Calculated properties

| crystal | symmetry | case | method | remark | result |
|---|---|---|---|---|---|
| Cd4Sb4AsP3 | C2 | temperature: 600, doping: 19 | r2SCAN with spin-orbit coupling | - | electron inertial (conductivity) effective mass at 600 K for n = 10¹⁹ cm⁻³ 0.69 m₀; doping-optimized n-type power factor at 600 K for a 10 fs scattering time 18.9 μW/(cm K²); best-axis power factor S²σ at optimal electron doping at 600 K for a relaxation time of 10 fs 27.0 μW/(cm K²); conductivity effective mass m*c for 10¹⁹ cm⁻³ p-type doping at 600 K 0.53 m₀; (S²σ)_max for hole doping (CRTA, τ = 10 fs, T = 600 K) 12.4 μW/(cm K²); maximum p-type power factor along the best axis at 600 K (τ = 10 fs) 15.0 μW/(cm K²) |
| lanthanum oxide (LaO) | Fm3̄m | (100) face | PBEsol | - | work function 2.13 eV |
| GeSiC₂ | P4̄m2 | - | r2SCAN+rVV10 | - | magnetic moment 0.00 μB/atom |
| tantalum nickel boride (TaNiB₂) | Pnma | (201) face, spin-unpolarized | r²SCAN | - | surface energy γ 3.07 J/m2 |
| Ca3PbS4 | I4/mmm | - | r2SCAN+rVV10 | or more | maximum eigenvalue of the hole effective-mass tensor 50 m₀ |
| Ca₂GaON | P4/nmm | - | r²SCAN | - | cell volume per atom 15.0 Å^3/atom |
| magnesium zinc selenide (MgZnSe₄) | P2₁/c | - | r2SCAN+rVV10 | - | cell volume per atom 21.4 Å^3/atom |
| Mn-Ni-Al compound MnNiAl₂ | P4/mmm | - | r²SCAN | - | shear modulus 77 GPa; E 187 GPa |
| Rb₃As₄OBr₄Cl₂F₇ | P1 | (11̄0) face | r²SCAN | - | surface energy γ 0.08 J/m2 |
| NiSiO₃ | R3̄ | (0001) face | r2SCAN+U | - | ionization energy 5.37 eV |
| Y₅CN₄ | I4/mmm | - | r²SCAN | - | cell volume per atom 15.0 Å^3/atom |
| aluminum hafnium telluride (Al₂HfTe₄) | P6₃/mmc | (0001) face | r2SCAN+rVV10 | - | surface energy γ 0.13 J/m2 |